First-principles data

Q: What does HSE06 on r2SCAN geometries give for a Ga atom (bonded to 4 O; to 5 O without the defect; 2.20 Å from the defect) at an O vacancy (charge +2; the missing O was bonded to 3 Ga; nearest metals Ga at 1.9 Å, Ga at 2.2 Å, Ga at 2.9 Å, Ga at 3.0 Å and Ga at 3.2 Å) in Ga2O3 (amorphous) (remark: such values missed their lab check; a learned potential made the glass; includes a lasting rearrangement of the glass)?
A: The ⁷¹Ga quadrupolar coupling constant C_Q is 19.2 MHz.

Q: What does r2SCAN+rVV10 give for the band of the antisymmetric deformation of CH3 bonded to C (mixed with the antisymmetric deformation of CH3 bonded to O; 4 modes per cell) at the reacting site after the step Si-H* + Hf(MeCp)2Me(OMe) → Si-Hf(MeCp)2(OMe)* + CH4 on H-passivated Si(100)-2×1 surface made up of H–Si–Si–H dimers (simulation cell of 1.2 nm²) (remark: the product may have lower forms)?
A: The intensity-weighted band center in the harmonic approximation is 1484 1/cm and the harmonic frequency with H replaced by D is 1059 1/cm.

Task: estimate the r2SCAN meta-GGA result for an O atom (bonded to 2 In and 1 Ga; 3.88 Å from the defect) at an O vacancy holding two H (charge +2; as one H on metal and a hydroxyl; the missing O was bonded to 2 In and 2 Ga; nearest metals Ga at 2.0 Å, In at 2.3 Å, Ga at 2.3 Å, In at 3.0 Å and In at 3.3 Å) in amorphous In-Ga oxide (In:Ga = 1:1) (remark: not checked against measurements; a learned potential made the glass; without the cell's charged background, about 0.2 eV higher per unit of positive charge; with the core hole its sign may differ).
Answer: initial-state oxygen 1s core-electron binding energy minus its mean value in the film without defects -0.83 eV and ΔEB(O 1s, initial state) with respect to the same site in the defect-free cell 0.01 eV

Q: What does binary-encounter-Bethe (BEB) theory on G0W0 levels//ωB97X-D3(BJ) give for gaseous ReH4 (name: rhenium tetrahydride) (remark: not checked against measurements)?
A: The maximum of the total ionization cross section σ_ion(E) for electron collisions is 8.66 Å² and the peak position of the electron-impact ionization cross section is 62 eV.